compound  system  functional  remark  result
GaAs  Ga_As-Se_As complex, charge state -1  DFT-r2SCAN  such values missed their lab check; one k-point can split like atoms by about 0.3 eV  initial-state As 3d binding-energy shift from the perfect crystal (one atom 3.5 Å from the defect's centre) -0.26 eV; initial-state As 3d binding-energy shift from the perfect crystal (mean over 4 atoms 5.3 Å from the defect's centre, the lower in value of 2 sorts there) -0.37 eV; initial-state As 3d binding-energy shift from the perfect crystal (mean over 2 atoms 5.3 Å from the defect's centre, the higher in value of 2 sorts there) -0.04 eV; initial-state As 3d binding-energy shift from the perfect crystal (one atom 6.0 Å from the defect's centre, the lower in value of 2 sorts there) -0.37 eV; initial-state As 3d binding-energy shift from the perfect crystal (one atom 6.0 Å from the defect's centre, the higher in value of 2 sorts there) -0.03 eV
fluorinated bixbyite In2O3(111) (3.4 bridging F nm⁻²)  recoil ejection of F from the surface, PKA: outermost F with 2 F–In bonds to the surface, direction: outward normal, cell: 1.78 nm², temperature: 0 K  r²SCAN molecular dynamics  not checked against measurements  outward kinetic energy left to the F once it has escaped (estimated after a recoil of 7.572 eV) 2.41 eV
the product complex of the gas-phase ligand exchange RhF6 + Ga(CH3)3 → Rh(CH3)F5 + Ga(CH3)2F  quartet  PW6B95-D3(BJ)//ωB97X-D3(BJ)  not checked against measurements  enthalpy at 298 K relative to the separated reactants -495.3 kJ/mol
elementary step chd* → cyclo[CH2CHCHCHCHCH]* + H* on Mo(110) with coadsorbed CH2CHCH2 at 2.7 per nm²  1.12 nm² cell, chd: 1,3-cyclohexadiene  optB88-vdW//rev-vdW-DF2  the same calculation in rev-vdW-DF2 missed its lab check on clean surfaces' barriers; the layer rearranges into a higher form than its reference, and a lower one may exist; any barrier to entering the layer is left out  energy of the transition state relative to the gas-phase reactant -1.52 eV